Computed values

| crystal | symmetry | functional | result | measured |
|---|---|---|---|---|
| tetragonal MgBe5P4 | P-4m2 | r²SCAN | density 2.20 g cm⁻³; ΔE vs. competing phases 167 meV per atom; energy of cohesion 3.71 eV/atom | - |
| FeSbS | P21/c | r²SCAN | density 7.06 g cm⁻³; ΔE vs. competing phases 114 meV per atom; energy of cohesion 3.64 eV/atom | density 6.72 g/cm³ (gudmundite) |
| trigonal Cs2LiScI6 | P-3m1 | DD-r²SCANH with spin-orbit coupling | lowest direct band-to-band transition energy minus band gap in DD-r2SCANH 0.02 eV | - |
| triclinic LaNb2VO6 | P1 | r²SCAN | density 5.98 g cm⁻³; energy of cohesion 6.78 eV/atom | - |